| Crystal | Case | Functional | Remark | Peak cross-section of the O K-edge absorption (1st of 3 peaks) [Mb] | Peak cross-section of the O K-edge absorption (2nd of 3 peaks) [Mb] | Peak cross-section of the O K-edge absorption (3rd of 3 peaks) [Mb] |
|---|---|---|---|---|---|---|
| amorphous InGaZnO4 | O atom (neighbours Ga at 1.91 Å (which has 5 O), In at 2.16 Å (5 O), In at 2.17 Å (5 O), In at 2.22 Å (6 O)), defect-free, quenched sample 4, 1 eV broadening, energy scale calibrated to ZnO's measured peak | LAK with a full core hole on r2SCAN geometries | not checked against measurements; a learned potential made the glass | 1.12 | 0.74 | 0.48 |